Simulation summary

PBEsol on HSE06 geometries run on hexagonal boron nitride, Al–C complex (Al(B)–C(B)), at the measured lattice, charge 0, spin 1/2, about C1 symmetry, nucleus: B with 3 N at 1.45 Å, 2.48 Å from the atom with the most spin finished: isotropic hyperfine parameter a for ¹¹B = 1.23 MHz, ¹¹B anisotropic hyperfine constant b (A∥ = a + 2b) = 1.70 MHz, boron-11 quadrupole coupling constant (QCC) = 3.19 MHz, local spin population from Voronoi analysis = 0.030 electrons